DFT results

PBE gives Ga5In5La2Ni (No. 119) (+1.6% biaxial strain parallel to (001)) a D(E) averaged from about 0.4 eV below to about 0.4 eV above E_F of 0.384 states/eV per atom, an elastic strain energy of 3.708 meV atom⁻¹ and a direction-averaged in-plane stress σ_ip (positive for tension) of 1.465 GPa.
PBE predicts that Co2Ni6Pd3Pt (No. 25) has a D(E) averaged from about 0.4 eV below to about 0.4 eV above E_F of 1.401 states/eV per atom, a spin polarisation of the electronic states near the Fermi level of -70.02 % and a largest local magnetic moment (spin contribution) of 2.012 μB.
PBEsol predicts that AgCu2Al (P3m1) (at 2.5 GPa) (remark: doubtful) has a D(E) averaged from about 0.4 eV below to about 0.4 eV above E_F of 0.259 states/eV per atom.
PBEsol gives MoNi8V3 (No. 12) (sheared by +2.4% between the [001] and [010] axes) a D(E) averaged from about 0.4 eV below to about 0.4 eV above E_F of 0.805 states/eV per atom, an elastic strain energy of 2.943 meV atom⁻¹ and a shearing stress (τ) of 3.518 GPa.
LDA gives S8VW3 (No. 25) (uniaxial strain ∥ [100]: +1.6%) a D(E) averaged from about 0.4 eV below to about 0.4 eV above E_F of 0.234 states/eV per atom.
PBE gives La5Pb3 (P63/mcm) a D(E) averaged from about 0.4 eV below to about 0.4 eV above E_F of 1.087 states/eV per atom.
PBEsol predicts that Pt4S3Se3Te2 (No. 6) has a D(E) averaged from about 0.4 eV below to about 0.4 eV above E_F of 0.422 states/eV per atom.
WC predicts that Ge3Si3Ta10 (No. 42) (uniaxial strain ∥ [100]: +2%) has a D(E) averaged from about 0.4 eV below to about 0.4 eV above E_F of 0.380 states/eV per atom.
PBE predicts that PdS2 (Pa-3) (on the lattice of PdSe2) has a D(E) averaged from about 0.4 eV below to about 0.4 eV above E_F of 0.633 states/eV per atom.
LDA predicts that GeInMoS8Y (No. 119) (remark: doubtful) has a D(E) averaged from about 0.4 eV below to about 0.4 eV above E_F of 0.278 states/eV per atom.
revPBE gives CaO3Ru (No. 74) a D(E) averaged from about 0.4 eV below to about 0.4 eV above E_F of 0.499 states/eV per atom, a spin polarisation of the electronic states near the Fermi level of -36.34 % and a largest local magnetic moment (spin contribution) of 1.017 μB.
RPBE gives MoP3TaW (No. 187) (ordered P-6m2 structure with 0% unlike-atom pairs) a D(E) averaged from about 0.4 eV below to about 0.4 eV above E_F of 0.372 states/eV per atom.